DFT results

cubic Cs2KSb (F-43m) by r2SCAN+rVV10 -> bulk modulus B0 14 GPa